Simulation summary

With hybrid DFT (HSE06), we obtain for Na3PaO4 (space group Cmmm) a calculated minimum direct energy gap of 4.99 eV, a calculated SOC-corrected band gap of 4.87 eV and a calculated SOC-corrected minimum direct gap of 4.87 eV.
With hybrid DFT (HSE06), we obtain for the potassium lithium plutonium chloride KLiPu₂Cl₈ (space group P2/m) a calculated minimum direct energy gap of 3.65 eV.
With r2SCAN+rVV10, we obtain for Cm₂Br₃ (space group C2/m) a calculated minimum direct energy gap of 0.85 eV.
Calculations on the rubidium zinc chloride RbZnCl₃ (space group Cmc2₁) with hybrid DFT (HSE06) yield a calculated minimum direct energy gap of 5.85 eV and a calculated SOC-corrected band gap of 5.84 eV.
With hybrid DFT (HSE06), we obtain for the calcium cobalt rhodium oxide Ca₂CoRhO₆ (space group P-1) a calculated minimum direct energy gap of 0.87 eV.
Calculations on Pm₂Be₂GeO₇ (space group P-42₁m) with hybrid DFT (HSE06) (remark: 4f levels left out) yield a calculated minimum direct energy gap of 6.28 eV.
With r2SCAN+U, we obtain for the lanthanum manganese fluoride LaMnF₇ (space group P2₁/c) a calculated minimum direct energy gap of 3.82 eV.
Calculations on the cesium palladium arsenide Cs₂PdAs₂ (space group Cmcm) with r2SCAN+rVV10 yield a calculated minimum direct energy gap of 1.08 eV.
With hybrid DFT (HSE06), we obtain for the thorium vanadium oxide ThV₄O₁₂ (space group I4₁/acd) a calculated minimum direct energy gap of 4.25 eV, a calculated SOC-corrected band gap of 4.25 eV and a calculated SOC-corrected minimum direct gap of 4.26 eV.
Calculations on the potassium magnesium tungsten oxide K₄MgW₃O₁₂ (space group P-1) with hybrid DFT (HSE06) yield a calculated minimum direct energy gap of 6.42 eV, a calculated SOC-corrected band gap of 6.40 eV and a calculated SOC-corrected minimum direct gap of 6.42 eV.
Calculations on the lithium neptunium sulfide LiNpS₂ (space group I4₁/amd) with DFT (r2SCAN) yield a calculated minimum direct energy gap of 0.29 eV and a calculated SOC-corrected band gap of 0.00 eV.
With GW (G0W0 from r2SCAN), we obtain for Zn₂GeSiP₄ (space group I-4) a calculated minimum direct energy gap of 2.18 eV, a quasi-particle pole strength at the valence band top of 0.77, a Z_CBM of 0.79, a calculated SOC-corrected band gap of 2.05 eV and a calculated SOC-corrected minimum direct gap of 2.18 eV.